Q: What does r²SCAN ΔSCF on r²SCAN+rVV10 geometries give for a C atom (in C3H9Si; bonded to 3 H and Si; one of 3 alike) of the adsorbed product of the step O-H* + SiMe3(NMe2) → O-SiMe3* + HNMe2 on dried a-SiO₂ with strained, exposed Si atoms and 1.4 free OH groups per nm² (adsorption density 0.69 nm⁻²) (remark: not checked against measurements; one small patch, and a learned potential made the glass; the surface is metastable, as it has a lower form; the product may have lower forms)?
A: The C 1s core-level shift relative to C bonded to 3 H and one Si in gas-phase SiMe3(NMe2) is -0.09 eV, the ΔBE_initial(C 1s) vs. C bonded to 3 H and Si in SiMe3(NMe2)(g) is 0.32 eV and the C 1s final-state shift relative to C bonded to 3 H and Si in gas-phase DMATMS is -0.41 eV.

Task: estimate the CCSD(T)//ωB97X-D3(BJ) result for the O-transfer channel of the gas-phase MoOCl₄ + CO reaction leading to MoCl₄ + CO₂ (remark: the same calculation in ωB97M-V missed its lab check on activation energies; a far lower saddle may exist; its basis overbinds saddles with such heavy atoms, so the barrier is probably too low).
Answer: Δ‡H at 298 K (triplet PES, referenced to separated reactants) 253.9 kJ/mol

Q: What does HSE06 on r²SCAN geometries give for the 4H polytype of SiC (P6₃mc) with phosphorus substituted for 6.25% of its carbon atoms (3.0×10²¹ dopants per cm³) (ordered array of neutral impurities on hexagonal (h) sites, 4 nearest-neighbor Si, pure host's r2SCAN lattice, local symmetry 3m, spin-orbit coupling neglected) (remark: not checked against measurements; another form is close in energy, and other methods may prefer it; its carriers are neither clearly free nor bound)?
A: The valence-band shift ΔEv relative to the undoped crystal, aligned at the host cores is 0.356 eV, the Bloch spectral weight of the VB edge is 62 % and the VBM weight on P is 28 %.

Task: estimate the optB88-vdW//rev-vdW-DF2 result for an atomic C adlayer on the Mo/Si-terminated (110) surface of tetragonal MoSi₂ (1.25 nm² of surface per periodic cell) (remark: not checked against measurements; lies above a mixture of thinner and denser layers in rev-vdW-DF2).
Answer: ΔEf per adsorbate at 4.8 nm^-2 vs. CH₄(g) and H₂(g), mean 1.96 eV

Task: estimate the ωB97M-V//ωB97X-D3(BJ) result for the gas-phase dissociation SnMe3(CF3)⁺ → SnMe2(CF3)⁺ + CH3 (remark: not checked against measurements).
Answer: dissociation energy at 0 K 1.09 eV

Task: estimate the r2SCAN result for an In atom (neighbours O at 2.10, 2.14, 2.15 and 2.29 Å; H at 1.85 Å; nearest metal Ga at 3.08 Å; 1.85 Å from the defect) at an O vacancy holding one H (charge +1; as H on metal; the missing O was bonded to 2 In and 2 Ga; nearest metals Ga at 1.8 Å, Ga at 2.2 Å, In at 2.3 Å, In at 2.7 Å and Ga at 3.5 Å) in amorphous ternary oxide containing indium and gallium in a mole ratio of 1 to 2 (remark: not checked against measurements; a learned potential made the glass; includes a lasting rearrangement of the glass; without the cell's charged background, about 0.2 eV higher per unit of positive charge; with the core hole its sign may differ).
Answer: initial-state indium 1s core-electron binding energy minus its mean value in the film without defects 0.30 eV and initial-state In 1s core-level binding energy shift relative to the same atom in the defect-free structure 0.05 eV

Q: What does RPBE give for RuAl(110)/3C-SiC(111) CSL heterointerface (Si-terminated SiC) with interstitial F (solute coverage 1 atom per 1.64 nm², 13:20 coincidence cell, 16.1° rotation, SiC strained 0.8% and -1.3%) (remark: not checked against measurements; an idealized interface, with no sites tried inside the SiC)?
A: The minimum segregation energy over all sites, referenced to an interstitial site in bulk RuAl (negative = attractive) is -2.86 eV.

Task: estimate the ωB97M-V//ωB97X-D3(BJ) result for the gas-phase dissociation AuMe2(PMe3)⁻ (in loosely held pieces) → AuMe(PMe3) + CH3⁻ (remark: not checked against measurements).
Answer: dissociation energy at 0 K 2.18 eV

Q: What does LAK ΔSCF on r²SCAN geometries give for an O atom (neighbours Zn at 1.93 Å (which has 4 O), Zn at 1.96 Å (4 O), In at 2.22 Å (6 O), In at 2.32 Å (5 O)) in amorphous ternary oxide containing indium and zinc in a mole ratio of 1 to 2 (undefected host, quenched structure no. 1) (remark: not checked against measurements; a learned potential made the glass)?
A: The O 1s XPS binding energy shift vs. the mean over O atoms in the defect-free film is 0.11 eV.

Q: What does HSE06 on r²SCAN geometries give for an O atom (bonded to 2 In and 1 Ga; 2.54 Å from the defect) at an O vacancy (charge +2; the missing O was bonded to 3 In; nearest metals In at 1.9 Å, In at 2.3 Å, In at 2.4 Å, In at 3.1 Å and Ga at 3.2 Å) in amorphous In-Ga oxide (In:Ga = 1:1) (remark: such values missed their lab check; a learned potential made the glass)?
A: The ¹⁷O quadrupolar coupling constant C_Q is -3.60 MHz.

Q: What does r²SCAN+rVV10 give for initially unpassivated nickel (111) surface with hydrogen adsorbed to an areal density of 14.4 atoms/nm² (simulation cell with a 0.62 nm² cross-section parallel to the surface)?
A: The initial-state mean Bader charge of the surface nickel atoms that go on to bond 2 added H is -0.04 e, the average Bader charge on surface Ni atoms with 2 added H, after surface modification is 0.15 e, the mean Ni–Ni back-bond length before modification, for back bonds that stay intact, surface Ni bonded to 2 of the added H is 2.445 angstrom and the ⟨d(Ni–Ni)⟩ of the intact back bonds after modification for surface Ni bonded to 2 of the added H atoms is 2.448 angstrom.

Task: estimate the PBEsol result for Sn-substituted rutile TiO₂ (1 Sn_Ti per 8-f.u. cell) ((101) film coherently strained to MoO₂, space group P1, axes of the ideal rutile cell, single domain at 0 K and constant strain) (remark: the same calculation in r2SCAN+rVV10 missed its lab check; for one orientation of the dopants; the cell is polar, so this may be a frozen ferroelectric's response; undoped rutile TiO2 comes out much too soft).
Answer: smallest principal value of the zero-frequency dielectric tensor 70.0, intermediate principal component of the diagonalized static dielectric tensor 84.7 and maximum principal static relative permittivity 138

Task: estimate the a collision-limit estimate on r²SCAN-D4//PBE0-D3(BJ) result for the gas-phase reaction Sb(NEtMe)3 → Sb(NEtMe)2 + NEtMe (remark: not checked against measurements).
Answer: upper-bound log10 k(p→∞) at 200 °C, with k in s⁻¹ -1.3, upper-bound log10 k(p→∞) at 300 °C, with k in s⁻¹ 2.6 and upper-bound log10 k(p→∞) at 400 °C, with k in s⁻¹ 5.3

Q: What does HSE06 give for a tin dopant on a gallium site next to the gallium vacancy (SnGa–VGa) in InGaZnO₄ [P2/m] (Ga and Zn ordered in rows, charge -1, spin 1/2, about C1 symmetry, nucleus: Zn with 4 O at 1.91 to 1.98 Å, 2.3 Å from the atom with the most spin) (remark: this charge is never the stable one)?
A: The ⁶⁷Zn quadrupolar coupling constant CQ is -9.97 MHz, the electric field gradient asymmetry parameter is 0.85, the integrated spin magnetization in the atom's Voronoi volume is 0.016 electrons, the s contribution to the site's PAW-sphere spin magnetisation is -0.006 electrons, the PAW-sphere p spin population of the atom is -0.006 electrons and the integrated d spin density inside the atomic PAW sphere is 0.027 electrons.

Q: What does HISS give for a calcium dopant on a hafnium site (CaHf) in baddeleyite-type HfO₂ (spin state with total moment 0 μB for defect charge 0 and 1 μB for defect charge -1, metastable form of the defect at charge -1) (remark: one charge is never the lowest (negative U); this method missed its lab check)?
A: The charge-state transition level (-/0) referenced to the VBM is 2.13 eV and the charge-state transition level (-/0) under the CBM is 4.45 eV.

Task: estimate the r²SCAN+rVV10 result for the anatase polymorph of TiO₂ with substitution of 2 Ti by Ta and 2 O by N in every 8 formula units (minimum-energy configuration among those examined, symmetry P2221, at zero applied stress) (remark: not checked against measurements).
Answer: effective coordination number (ECoN) of Ta 5.9, max. Ta displacement from ideal site 0.04 angstrom, max. O displacement from ideal site 0.09 angstrom and max. N displacement from ideal site 0.08 angstrom

Task: estimate the RPBE result for HF on the clean Ti-terminated TiN(111) surface (intact molecule, surface coverage 1.08 nm^-2) (remark: the same calculation in r2SCAN+rVV10 missed its lab check; the slab's magnetism is unchecked; at best metastable, as a reacted form is lower in r2SCAN+rVV10).
Answer: E_slab+ads − E_slab − E_ads,free -0.23 eV

Q: What does HSE06 on r²SCAN geometries give for an O atom (bonded to 3 In; to 3 In and 1 Zn without the defect; 3.50 Å from the defect) at interstitial H (charge -1; as a hydroxyl; nearest metals Zn at 2.3 Å, Zn at 2.4 Å, In at 2.5 Å, In at 2.7 Å and In at 3.3 Å) in amorphous InGaZnO_x (In/Ga/Zn molar ratio 2/1/2) (remark: such values missed their lab check; a learned potential made the glass; metals trap two of the electrons, and in HSE06 such forms are almost never as stable as charge +1; includes a lasting rearrangement of the glass)?
A: The ¹⁷O quadrupolar coupling constant C_Q is 4.97 MHz.

Q: What does scalar-relativistic CCSD(T) give for a neutral He atom interacting with a neutral Ti atom in vacuum (zero of energy at infinitely separated atoms, lowest electronic state obtained) (remark: not checked against measurements)?
A: The potential energy of interaction with the atoms 0.05 Å apart is 8933.8 eV, the potential energy of interaction with the atoms 0.07 Å apart is 5684.8 eV, the potential energy of interaction with the atoms 0.1 Å apart is 3381.9 eV, the potential energy of interaction with the atoms 0.125 Å apart is 2393.4 eV, the potential energy of interaction with the atoms 0.15 Å apart is 1784.5 eV and the potential energy of interaction with the atoms 0.2 Å apart is 1094.1 eV.

Task: estimate the r2SCAN result for a Si dangling bond (backed by two C and one N) with added H near the interface of nitrided SiO2 on 4H-SiC(11-20) (0.7 Å into the 4H-SiC from interface 2) (remark: one site in one model; a lower structure may be missing; the same calculation in HSE06 missed its lab check).
Answer: reaction energy ΔE for passivation with H₂ molecules as the atom reservoir (ΔE < 0 if exothermic, EF at midgap in 4H-SiC) -1.60 eV

Q: What does PBEsol give for wurtzite AlN with Hf on 6.25% of the cation sites and compensating vacancies on 2.08% of the cation sites ((0001) film at -1% biaxial strain, one quasi-random Al44Hf3N48 cell) (remark: not checked against measurements)?
A: The a lattice parameter is 3.116 angstrom and the cell length c is 5.037 angstrom.

Q: What does r²SCAN+rVV10 give for a Si atom (bonded to N and 3 C) of intact adsorbed SiMe3(NMe2) on OH-terminated m-ZrO₂(1̄11) (4.5 bridging OH nm⁻²) (adsorption density 0.75 nm⁻²) (remark: a bond of the surface opens)?
A: The Si–N bond length is 1.80 angstrom, the d_min(Si–C) is 1.87 angstrom, the length of the longest silicon–carbon bond is 1.88 angstrom and the height above the topmost non-hydrogen atom of the adsorbate-free surface is 2.2 angstrom.

Task: estimate the optB88-vdW//r²SCAN+rVV10 result for the reaction Si-H* + RuCpEt(CO)2 → Si-RuEt(CO)2* + CpH (RuCpEt(CO)2 = dicarbonyl(cyclopentadienyl)(ethyl)ruthenium) on Si(100)-(2×1), with one H on each dimer atom (1.18 nm² cell) (remark: r2SCAN+rVV10 missed its lab check on barriers).
Answer: activation barrier from the adsorbed state 1.81 eV and transition-state energy relative to the separated reactants 1.13 eV

Q: What does RPBE//rev-vdW-DF2 give for the reaction Rh(CH2CHCHCH2)(Cp)* + O* → Rh(Cp)* + CH2CHCHCH2O* on Rh(111) (remark: this method puts whole depositions too far uphill)?
A: The ΔrE for separately adsorbed species is -0.29 eV.